Calculated properties

Task: estimate the r2SCAN+rVV10 result for a dilute Si solute in PtTe (space group No. 166) (remark: it replaces Te; with a chemical potential of -0.73 eV for the replaced atom).
Answer: impurity solution energy relative to its pure element -0.63 eV

Task: estimate the DFT (r2SCAN) result for a dilute Au solute in CaIrO3 (space group Cmcm) (remark: it replaces Ir; with a chemical potential of -0.12 eV for the replaced atom).
Answer: impurity solution energy relative to its pure element 2.83 eV

Task: estimate the DFT (r2SCAN) result for a dilute As solute in CuZrSiP (space group No. 129) (remark: it replaces P; with a chemical potential of -0.81 eV for the replaced atom).
Answer: impurity solution energy relative to its pure element -0.32 eV

Task: estimate the r2SCAN+rVV10 result for a dilute Sb solute in laitakarite (Bi4Se3) (space group R-3m) (remark: it replaces Bi; with a chemical potential of 0.0 eV for the replaced atom).
Answer: impurity solution energy relative to its pure element -0.01 eV

Q: What does DFT (r2SCAN) give for a dilute Ir solute in CsCl-type ruthenium monosilicide (space group No. 221) (remark: it replaces Ru; with a chemical potential of -0.78 eV for the replaced atom)?
A: The impurity solution energy relative to its pure element is -0.19 eV.

Q: What does DFT (r2SCAN) give for a dilute Si solute in CaPt2 (space group P63/mmc) (remark: it replaces Pt; with a chemical potential of -0.75 eV for the replaced atom)?
A: The impurity solution energy relative to its pure element is -1.18 eV.

Task: estimate the DFT (r2SCAN) result for a dilute Cu solute in fcc iridium (remark: it replaces Ir).
Answer: impurity solution energy relative to its pure element 0.44 eV, ΔH$_{soln}$ (at solute saturation) 0.44 eV, solute relaxation volume -1.8 Å³ per solute atom and vacancy–solute binding energy at the most strongly binding neighbor site -0.14 eV

Task: estimate the DFT (r2SCAN) result for a dilute Si solute in trinickel boride (space group No. 62) (remark: it replaces B; with a chemical potential of -0.97 eV for the replaced atom).
Answer: impurity solution energy relative to its pure element -0.78 eV